Calculated properties

Calculations on B_Si–N_O in Si2N2O [Cmc21, orthorhombic] (charge -1, spin 1/2, about C1 symmetry, nucleus: B with 4 N at 1.51 to 1.60 Å, part of the defect, 1.51 Å from the atom with the most spin) with HSE06 (remark: in a test radical the isotropic part was over 25% off the all-electron value) yield a ¹¹B isotropic HFCC of -23.1 MHz and an A_dip(¹¹B) (A∥ = A_iso + 2A_dip) of 3.02 MHz.
With HSE06 ΔSCF on r2SCAN+rVV10 geometries, we obtain for a surface Ti atom (bonded to 5 O, and to N of the adsorbate; 1.5 Å below the adsorbate-free surface's top heavy atom) beside intact adsorbed SiMe2(NMe2)2 on hydroxylated anatase TiO2 (001) facet with 4.7 singly coordinated OH groups per nm² (surface coverage 0.78 nm⁻²) (remark: its lab check passed, but had no case like this; the real surface's full reconstruction is left out; at best metastable, as a reacted form is lower; less sure, as electrons probably drifted into a level that the hole pulls down; less sure for a transition metal in a compound) a XPS chemical shift of Ti 2p3/2 from the substrate component of -0.25 eV.
Calculations on an adatom of Ta on free-standing monolayer 2H-MoS2 with HSE06 (remark: the same atoms are lower as another defect; such sites, shapes and spins missed their lab check) yield a height of the Ta atom above the outermost atomic plane (q = 0) of 0.21 Å, a Bader charge of the Ta atom in charge state 0 of 1.42 e, a spin magnetic moment per supercell, charge state -1 of 0.0 Bohr magnetons, a nearest-neighbor Ta–S distance in charge state -1 of 2.32 Å, a height of the Ta atom above the outermost atomic plane (q = -1) of 0.07 Å and a Bader charge of the Ta atom in charge state -1 of 1.40 e.
Calculations on Rh/Pt(111) (single adatom) with r2SCAN+rVV10 (remark: this method missed its lab check on metal adatoms; the program warned about an electronic state) yield an E_ad, free-atom reference (negative for exothermic adsorption) of -4.167 eV.
Calculations on one N2 molecule in vitreous Hf2Si2O5N2 (site of lowest insertion energy in one supercell, nearest atom of the unperturbed glass 2.42 Å from its center, tightest contact N–O 2.57 Å, thermal motion neglected) with r2SCAN+rVV10 (remark: a learned potential made the glass) yield a QTAIM charge of the molecule of -0.04 e, a molecular bond length of 1.112 Å, a maximum displacement d_max of any glass atom of 0.28 Å and a strain energy E_strain of the host glass of 0.17 eV.
Calculations on interstitial W in MoP [P-6m2] with PBEsol on r2SCAN geometries (remark: not checked against measurements; it pushes an atom of Mo off its site) yield a dissolution energy of W, referenced to bulk W of 8.13 eV.
Calculations on Mg_Sn in rutile SnO2 (q = -1, 1 unpaired spin) with r2SCAN (remark: sensitive to a small gap between the defect's levels) yield a Mg–O bond-stretching force constant (2 nearest O neighbours) of 4.2 eV/Å² and a spring constant for stretching between magnesium and the 3rd to 6th closest oxygen atoms of 3.0 eV/Å².
With transition-state theory with Eckart tunneling on CCSD(T)//ωB97X-D3(BJ), we obtain for the gas-phase protolysis NbH2Cl3 + H2 → NbH3Cl2 + HCl (remark: the same calculation in ωB97M-V missed its lab check on rates; its basis overbinds saddles with such heavy atoms, so the barrier is probably too low) a decadic logarithm of the reaction rate constant in cm³ per molecule per second at 100 °C in the high-pressure limit of -29.2, a decadic logarithm of the reaction rate constant in cm³ per molecule per second at 200 °C in the high-pressure limit of -25.6, a decadic logarithm of the reaction rate constant in cm³ per molecule per second at 300 °C in the high-pressure limit of -23.3 and a decadic logarithm of the reaction rate constant in cm³ per molecule per second at 400 °C in the high-pressure limit of -21.6.
With HSE06-D3(BJ)//r2SCAN+rVV10 with a CCSD(T) cluster correction, we obtain for the reaction O-Mg(C5H5)* + H2 → O-MgH* + CpH (co-reactant's ligand exchange; following O-H* + MgCp2 → O-Mg(C5H5)* + CpH; the grafted Mg is bonded to one O and one OH of the surface) on α-cristobalite SiO2(101) surface with 4.9 single silanol groups/nm² (calculated in a cell of 1.63 square nanometers) (remark: r2SCAN+rVV10 missed its lab check on barriers) an activation energy E_a measured from the adsorbed state of 1.35 eV, a ΔE_TS (vs. separated reactants) of 1.29 eV, a reverse barrier height measured from the adsorbed product state of 0.71 eV and an overall kinetic barrier (largest E_later − E_earlier over all pairs of states, counting desorption) of 1.35 eV.
With RPBE//r2SCAN+rVV10, we obtain for the etch step *GaBr2 + Br2(g) → *GaBr2-Br + Br (on 1 As), where Br is shared with In (Br2 splitting its Br-Br bond; once the site has reacted with 2 Br2) on clean In0.5Ga0.5As(110) (simulation cell with a 1.46 nm² cross-section parallel to the surface) (remark: not checked against measurements; a barrierless path may exist; a higher saddle may lie on the way; a lower path may exist; the alloy is an ordered stand-in; the reference surface relaxed to a lower form; the saddle covers only a later part of the step) a ΔE‡ relative to the initial state of 0.59 eV and a ΔE_TS (relative to the separated reactants) of -1.33 eV.
Calculations on the reaction Ir(MeCp)(chd)* → Ir(MeCp)* + chd* on Ir(111) precovered with 1.2 (MeCp) per nm² (1.61 nm² cell, chd: 1,3-cyclohexadiene) with harmonic transition-state theory on rev-vdW-DF2 (remark: this method missed its lab check on clean surfaces' barriers; the path may rise further; only an estimate, as no saddle converged; may be too fast, as any rise to the separated fragments isn't counted) yield a 200 °C forward rate constant, log10(k/s⁻¹) of 2.8, a 300 °C forward rate constant, log10(k/s⁻¹) of 4.4 and a 400 °C forward rate constant, log10(k/s⁻¹) of 5.6.
Calculations on B_Ga–Mn_Ga in hexagonal GaN (charge 0, C1 symmetry, local vibrational mode: the 5th highest of 9, mostly of atoms other than the defect's B, in a phonon gap) with r2SCAN yield a fraction of the mode's kinetic energy on a nearby N atom of 0.34, a squared amplitude of the normalised mass-weighted eigenvector on one N atom at a distance of 1.66 Å from the defect B of 0.13, a squared amplitude of the normalised mass-weighted eigenvector on one N atom at a distance of 1.68 Å from the defect B of 0.08, a squared amplitude of the normalised mass-weighted eigenvector on one N atom at a distance of 1.62 Å from the defect B of 0.08, a squared amplitude of the normalised mass-weighted eigenvector on one N atom at a distance of 1.67 Å from the defect B of 0.07 and a fraction of the mode's kinetic energy on a nearby Mn atom of 0.03.
With r2SCAN, we obtain for an O atom (bonded to 2 In and 2 Ga; 2.80 Å from the defect) at an O vacancy (charge +2; the missing O was bonded to 1 In and 2 Ga; nearest metals Ga at 2.1 Å, Ga at 2.2 Å, In at 2.8 Å, In at 3.4 Å and In at 3.5 Å) in amorphous In-Ga-Zn-O (In:Ga:Zn = 3:1:1) (remark: not checked against measurements; a learned potential made the glass; without the cell's charged background, about 0.2 eV higher per unit of positive charge; with the core hole its sign may differ) an initial-state O 1s core-level binding energy shift relative to the O average in the defect-free film of 0.57 eV and an initial-state contribution to the O 1s binding energy shift, referenced to the same atom with no defect present of 0.23 eV.
With r2SCAN+rVV10, we obtain for the reaction H(surface) + 1/2 Br2(g) → Br(surface) + 1/2 H2(g) on H-passivated 4H-SiC(000-1), one H per surface C, after H→Br exchange of 12.2 atoms per nm² (simulation cell with a 0.98 nm² cross-section parallel to the surface) (remark: this method missed its lab check on metals; a rebuilt layer, which a real surface needn't reach; on the hexagonally stacked one of this polytype's two terraces) a coverage-averaged reaction energy, 0 → this coverage of 0.84 eV.
Calculations on the reaction Ru(Me-amd)2(CO)* → Ru(Me-amd)(CO)* + Me-amd* on Al/Ru-terminated RuAl(110) (Me-amd: N,N'-dimethylacetamidinate) with r2SCAN+rVV10//rev-vdW-DF2 (remark: this method puts whole depositions too far uphill; the slab's lower magnetic state isn't used) yield a reaction energy relative to isolated adsorbed species, without coadsorbate interactions of -0.02 eV.
With PBEsol, we obtain for the band of the skeletal bend at CH bonded to two C and Ru (mixed with the antisymmetric Ru-C stretch of CH bonded to two C and Ru; 2 modes per cell) at the reacting site after the step O-H* + RuCp2 → O-Ru(C5H5)* + CpH on hydroxylated (-111) face of monoclinic-phase HfO2 with singly coordinated OH at 2.3 nm⁻² and bridging OH at 2.3 nm⁻² (cell covering 1.3 square nanometres) (remark: not checked against measurements; the product may have lower forms; rough, from few k-points) an infrared intensity per cell, sum of the two in-plane polarizations of 220 km/mol.
With r2SCAN+rVV10, we obtain for the reaction Ge-Se + HCl → Ge-Cl + H-Se of one molecule with one Ge-Se bond in amorphous GeSe2 (at one 2.35 Å bond picked as typical, with the attacked Ge bonded to 4 Se, and the leaving Se to 2 Ge at an angle of 107° to the bond, in the product) (remark: a learned potential made the glass) a Ge···Se separation of the attacked centre and the leaving atom of 3.75 Å, a Ge(attacked)–Cl(molecule) distance of 2.20 Å, a distance of the transferred hydrogen atom from the molecule's chlorine atom of 3.76 Å and a d(Se_leaving–H_transferred) of 1.52 Å.
With PBEsol, we obtain for the band of the antisymmetric Si-Cl stretch of Cl bonded to Si (3 modes per cell) at the reacting site before the step O-Si(SiCl3)Cl2* + H2O → O-Si(SiCl3)Cl(OH)* + HCl (earlier: Si2Cl6 binds at O-H and loses Cl as HCl; SiCl3 = trichlorosilyl) on amorphous InGaZnO4 with a surface OH density of 6.9 nm⁻² (cell covering 1.2 square nanometres) (remark: not checked against measurements; one small patch, and a learned potential made the glass) an IR intensity per cell from the dynamic dipole normal to the surface of 120 km/mol.
Calculations on one Ne atom on free-standing graphene with a four-atom hole (one C and its three neighbours) with transition-state theory on rev-vdW-DF2 on r2SCAN+rVV10 geometries (remark: not checked against measurements; rough, by a factor of ten or more; no tunnelling) yield a base-10 logarithm of the membrane-crossing rate per opening in s⁻¹ from the gas phase at 1 bar and 25 °C of -22.4 and a base-10 logarithm of the membrane-crossing rate per opening in s⁻¹ from the gas phase at 1 bar and 400 °C of -6.5.
With BEEF-vdW on rescaled rev-vdW-DF2 geometries, we obtain for an adsorbed atomic N layer on the Cu(111) face (5.9 N atoms per nm²) (remark: the same calculation in rev-vdW-DF2 missed its lab check on pure metals; metastable, as a structure with two adatoms bonded lies lower) an E_ads per N atom vs. gas-phase NH3 − (3/2) H2, negative when exothermic of 2.28 eV.
With r2SCAN, we obtain for an In atom (bonded to 6 O and 1 H; to 6 O without the defect; 2.30 Å from the defect) at interstitial H (charge -1; as H on metal; nearest metals Ga at 1.8 Å, In at 2.1 Å, In at 2.3 Å, In at 3.0 Å and Ga at 3.3 Å) in amorphous indium gallium oxide with an atomic In:Ga ratio of 1:1 (remark: not checked against measurements; a learned potential made the glass; usually not the lowest form at this charge; without the cell's charged background, about 0.2 eV higher per unit of positive charge; with the core hole its sign may differ) an initial-state In 1s core-level binding energy shift relative to the In average in the defect-free film of 0.22 eV and an initial-state contribution to the In 1s binding energy shift, referenced to the same atom with no defect present of 0.09 eV.
With HISS, we obtain for a silicon monovacancy near the interface of Si2N2O with the (001) face of silicon (0.9 Å from interface 1 into the Si, bonds to 2 N and 2 Si) (remark: one site in one model; a nearby site is lower; a lower state of another sort isn't counted; includes a wider rearrangement of the stack; the carrier is trapped on other atoms nearby; its rebonding leaves an atom further out short of a bond; not converged with the cell's size; the same calculation in HSE06 missed its lab check) an effective Hubbard correlation energy U of the defect at charge -2 of 0.04 eV.
With r2SCAN on r2SCAN+rVV10 geometries, we obtain for a surface Zr atom (bonded to 6 O, and to S of the adsorbate; 1.3 Å below the adsorbate-free surface's top heavy atom) beside reacted MeSH (split into CH3S (on Zr) and H (on O)) on clean (-111)-oriented monoclinic ZrO2 surface (surface coverage 0.75 nm⁻²) (remark: other products may be lower) a Zr Bader charge (ground state) of 2.59 e and a final-state partial charge on Zr from Bader analysis, including the charge of the core hole of 2.58 e.
Calculations on B_Si–C_Si in beta-Si3N4 [P63/m, hexagonal] (μ_tot(q = 0) = 1 μB, μ_tot(q = -1) = 0 μB, q = -1 in a metastable atomic configuration) with HISS (remark: the pair isn't bound at some charges; such values missed their lab check) yield a photoluminescence linewidth at 0 K for recombination of a conduction-band electron with the defect in charge state 0 of 0.70 eV and a luminescence band width at 0 K for capture of a hole by the defect with charge -1 of 0.67 eV.
With r2SCAN+rVV10, we obtain for the ligand transfer F* + SiCl(CH3)3 → Cl* + SiF(CH3)3, which hands Cl to a top Mg atom (originally bonded to 5 F) on (110) surface of MgF2 (simulation cell with a 1.58 nm² cross-section parallel to the surface) (remark: the ligand ends on another atom) a zero-point energy correction to the reaction energy, from separated reactants to separated products of 0.01 eV.
Calculations on a Si vacancy near the interface of HfO2/SiO2 on Si(110) (0.6 Å into the Si from interface 4, the lower (110) face of Si against SiO2, at a site bonded to 1 O + 3 Si) with HISS (remark: one site in one model; one charge is only metastable; the defect moves or rebonds away from this site; includes a wider rearrangement of the stack; not converged with the cell's size; the same calculation in HSE06 missed its lab check) yield a (+1/0) charge transition level above the Si VBM of -0.15 eV, a (0/-2) charge transition level above the Si VBM of 1.86 eV and a (-1/-2) charge transition level above the Si VBM of 1.55 eV.
With r2SCAN+rVV10, we obtain for the reaction Si-C + CH3OH → Si-OCH3 + H-C of one molecule with one Si-C bond in hydrogenated amorphous SiC with 42 atomic percent hydrogen (simulated as Si40C44H60) (at one 1.91 Å bond picked for a low transition state, with the attacked Si bonded to 1 H and 3 C, and the leaving C to 1 H and 3 Si at angles of 101°, 103° and 131° to the bond, at the transition state) (remark: the glass is a bond-switching model) an imaginary wavenumber ν̃‡ with the spectator glass atoms fixed of 173 cm⁻¹, a Si···C separation of the attacked centre and the leaving atom of 2.76 Å, a Si(attacked)–O(molecule) distance of 1.87 Å, a distance of the transferred hydrogen atom from the molecule's oxygen atom of 1.00 Å and a d(C_leaving–H_transferred) of 1.90 Å.
With LAK on r2SCAN geometries, we obtain for rhombohedral (R3m) InGaZnO4 in which 4% of the Ga is replaced by Ta ([Ta] = 4.9×10²⁰ cm⁻³) (host crystal with unmixed Ga and Zn layers at its undoped r2SCAN lattice constants, regularly spaced neutral dopants, without spin-orbit effects) (remark: the same calculation in HSE06 missed its lab check) a cc component of the optical mass tensor for undoped host bands rigidly filled to the same electron density of 0.426 m0 and a Drude effective mass transverse to the c axis of the dopant-free host with the same number of electrons in rigid bands of 0.412 m0.
With PBEsol, we obtain for Hf at the Σ11 symmetric tilt grain boundary of bcc Mo with boundary plane (332) and tilt axis [1-10] (solute coverage of one atom per 0.93 nm²) (remark: only its sign in r2SCAN was checked against measurements) a ΔW_sep per solute atom (Rice-Wang), as-cleaved solute site, negative for embrittlement of 0.08 eV.
With HSE06-D3(BJ)//r2SCAN+rVV10, we obtain for the reaction O-H* + AlH3(NMe3) → O-AlH2(NMe3)* + H2 (first ligand exchange) on hydroxylated α-Al2O3(0001), with 15.3 bridging OH per nm² (1.37 nm² cell) a computed initial band gap E_g of the thin slab with its surface states of 5.65 eV, a highest occupied level of the slab relative to the vacuum level before the reaction of -6.32 eV, a pre-reaction slab LUMO (vs. vacuum) of -0.67 eV, a computed electronic gap of the thin slab model with its surface states following the reaction and release of any volatile product of 5.41 eV, a position of the slab's highest filled level on the vacuum scale following the reaction and release of any volatile product of -5.93 eV and a slab LUMO energy relative to vacuum after the reaction step (any gaseous product removed) of -0.51 eV.
Calculations on interstitial H near the SiO2/Si0.5Ge0.5(001) interface, with Si0.5Ge0.5 strained to match Si (0.4 Å from interface 2 in a-SiO2, bonded to 1 Si for q = +1 and to 1 Si for q = -1) with HISS (remark: one site in one model; its rebonding leaves an atom further out short of a bond; the same calculation in HSE06 missed its lab check) yield a (0/-1) charge transition level above the VBM of Si0.5Ge0.5 of 0.62 eV.
Calculations on gaseous SiF2(OtBu) (name: (tert-butoxo)difluorosilicon) with CCSD(T)//ωB97X-D3(BJ) (remark: not checked against measurements) yield an IP_vert of 8.96 eV, a first adiabatic ionization energy of 7.42 eV, a vertical first electron affinity of 1.05 eV, an adiabatic EA of 1.98 eV and a vertical electron detachment energy of the anion of 2.93 eV.